| crystal | space group | case | functional | remark | result | experimental value |
|---|---|---|---|---|---|---|
| PtAu | R-3m | - | PBEsol | - | C13 176.3 GPa; C33 311.4 GPa; C44 32.90 GPa; Voigt-Reuss-Hill Poisson ratio ν_VRH 0.392; aggregate compressional wave velocity V_P 3.838 km/s; aggregate shear-wave velocity V_S 1.621 km/s | - |
| ordered Nb₀.₅Ta₀.₅N | P-3m1, no. 164 | - | PBEsol | - | C13 162.7 GPa; C33 828.2 GPa; C44 284.5 GPa; orientationally averaged unscreened plasma frequency 4.568 eV; intraband plasma frequency ω_p (E ∥ ab) 4.737 eV; Drude plasma frequency for light polarized along c 4.208 eV | - |
| Al₄S₂SeTe | P3m1, no. 156 | - | rVV10 | - | C13 12.07 GPa; C33 37.46 GPa; C44 8.43 GPa; Voigt-Reuss-Hill Poisson ratio ν_VRH 0.266 | - |
| SnCuO2 | P4mm | - | PBE+D3(BJ) | doubtful: it relaxed to a cell whose proportions differ from the given one's by over 8% | C13 26.70 GPa; C33 14.08 GPa; C44 4.28 GPa; Voigt-Reuss-Hill Poisson ratio ν_VRH 0.313 | - |
| L10 titanium monoaluminide | - | - | r2SCAN | - | C13 89.09 GPa; C33 184.0 GPa; C44 124.2 GPa; Voigt-Reuss-Hill Poisson ratio ν_VRH 0.237; aggregate compressional wave velocity V_P 7.624 km/s; aggregate shear-wave velocity V_S 4.476 km/s | TiAl (γ, P4/mmm): Poisson's ratio = 0.238 |
| AlGa₂P₃ | I-4m2, no. 119 | keeping the Ga₂AlAs₃ lattice | LDA | - | C13 27.21 GPa; C33 99.97 GPa; C44 57.22 GPa; Voigt-Reuss-Hill Poisson ratio ν_VRH 0.145; aggregate compressional wave velocity V_P 5.980 km/s; aggregate shear-wave velocity V_S 3.853 km/s | - |
| BrPTi | P3m1, no. 156 | - | PBE+D3(BJ) | - | C13 8.40 GPa; C33 51.58 GPa; C44 13.91 GPa; Voigt-Reuss-Hill Poisson ratio ν_VRH 0.209 | - |
| ordered Sc₀.₅In₀.₅N | R-3m, no. 166 | - | PBEsol | - | C13 102.3 GPa; C33 358.9 GPa; C44 86.00 GPa; Voigt-Reuss-Hill Poisson ratio ν_VRH 0.263; aggregate compressional wave velocity V_P 7.230 km/s; aggregate shear-wave velocity V_S 4.099 km/s | - |